Q: What does rev-vdW-DF2 give for bond cleavage in Ta(NH)F4* yielding TaNF4* + H* on ε-TaN(10-11) terminated by N atoms?
A: The N-H distance in the transition state (breaking bond) is 1.42 Å, the magnitude of the transition state's imaginary frequency (rigid slab) is 1367 cm-1, the net Bader charge on the adsorbate in the transition state is -1.46 e and the zero-point correction to the forward barrier is -0.19 eV.